H⁻ production by DEA to gas-phase C2H6 with C2H5 as the neutral fragment (parent molecule: ethane) was studied in r2SCAN-D4//ωB97X-D3(BJ) (remark: not checked against measurements), where its 0 K thermochemical threshold energy equals 3.37 eV.

Within ωB97M-V//ωB97X-D3(BJ), electron-impact ion-pair formation from gas-phase IrCl(CO)3 producing IrCl(CO)2⁻ and CO⁺ (remark: not checked against measurements) is found to have a 0 K thermochemical threshold energy of 13.65 eV.

Within r2SCAN-D4//ωB97X-D3(BJ), the process BrF(g) + e⁻ → Br⁺(g) + F(g) + 2e⁻ (remark: not checked against measurements) is found to have a 0 K thermochemical threshold energy of 14.35 eV.

Within PBE0-D3(BJ)//ωB97X-D3(BJ), the gas-phase dissociative ionization e⁻ + SnMe(vinyl) → SnMe⁺ + C2H3 + 2 e⁻ (remark: not checked against measurements) is found to have a 0 K thermochemical threshold energy of 9.49 eV.

Within CCSD(T)//ωB97X-D3(BJ), gas-phase dissociative electron capture by [SiH2(thf)] producing H⁻ and neutral [SiH(thf)] (thf: tetrahydrofuran) (remark: not checked against measurements) is found to have a 0 K thermochemical threshold energy of 2.58 eV.

Within r2SCAN-D4//ωB97X-D3(BJ), the gas-phase dissociative ionization e⁻ + MoO2Cl(NEtMe) → MoO2Cl + NEtMe⁺ (rearranged) + 2 e⁻ (remark: not checked against measurements) is found to have a 0 K thermochemical threshold energy of 8.98 eV.

Within ωB97M-V//ωB97X-D3(BJ), neutral loss of OH on electron ionization of gaseous AlF(OH)2 (products: AlF(OH)⁺ + OH + 2 e⁻) (remark: not checked against measurements) is found to have a 0 K thermochemical threshold energy of 13.35 eV.

the gas-phase dissociative ionization e⁻ + Ir(hfac)(CO) → Ir(hfac) + CO⁺ + 2 e⁻ (hfac: hexafluoroacetylacetonato) was studied in B2GP-PLYP-D3(BJ)//ωB97X-D3(BJ) (remark: not checked against measurements), where its 0 K thermochemical threshold energy equals 17.12 eV.

gas-phase CO⁺ formation via e⁻ + Ir(CO)(PH3) → Ir(PH3) + CO⁺ + 2e⁻ was studied in PBE0-D3(BJ)//ωB97X-D3(BJ) (remark: not checked against measurements), where its 0 K thermochemical threshold energy equals 16.56 eV.

the gas-phase dissociative ionization e⁻ + Ta(OMe)5 → Ta(OMe)4⁺ + OCH3 + 2 e⁻ was studied in ωB97M-V//ωB97X-D3(BJ) (remark: not checked against measurements), where its 0 K thermochemical threshold energy equals 8.89 eV.

Within CCSD(T)//ωB97X-D3(BJ), the gas-phase dissociative electron attachment e⁻ + InMe2F → InMe2 + F⁻ (remark: not checked against measurements) is found to have a 0 K thermochemical threshold energy of 1.91 eV.

Cl-atom loss on electron ionization of gaseous BFCl2 (products: BFCl⁺ + Cl + 2 e⁻) was studied in ωB97M-V//ωB97X-D3(BJ) (remark: not checked against measurements), where its 0 K thermochemical threshold energy equals 12.98 eV.